First-principles data

Q: What does HSE06 hybrid DFT give for a near-interface O vacancy complexed with 2 H atoms at a-SiO2/β-Ga2O3(-201) (β-Ga2O3, 1.0 Å from interface 1) (remark: one site in one model; the passivant doesn't stay bonded at the defect; a nearby site is lower; a lower state of another sort isn't counted; includes a wider rearrangement of the stack; its depth differs with its charge; not checked against measurements)?
A: The binding energy (positive if bound) relative to 2 separate atoms of interstitial H 5.2 Å into the β-Ga2O3 (Fermi level at the VBM of β-Ga2O3) is 0.09 eV.